Calculated properties

According to r2SCAN, PtRh9Ru2 (space group P4/mmm) has a reflectance (λ = 450 nm) of 77 %, a reflectance (λ = 550 nm) of 81 %, a reflectance (λ = 633 nm) of 82 % and a reflectance (λ = 650 nm) of 81 %.
At the r2SCAN level, Zn4AuNb (space group P6/mmm) shows a reflectance (λ = 450 nm) of 36 %, a reflectance (λ = 550 nm) of 46 %, a reflectance (λ = 633 nm) of 47 % and a reflectance (λ = 650 nm) of 48 %.
At the r2SCAN level, Ni2MgSc (space group Fm-3m) shows a reflectance (λ = 450 nm) of 47 %, a reflectance (λ = 550 nm) of 39 %, a reflectance (λ = 633 nm) of 51 % and a reflectance (λ = 650 nm) of 54 %.
At the r2SCAN level, AlPtNiSc (space group F-43m) shows a reflectance (λ = 450 nm) of 41 %, a reflectance (λ = 550 nm) of 39 %, a reflectance (λ = 633 nm) of 53 % and a reflectance (λ = 650 nm) of 54 %.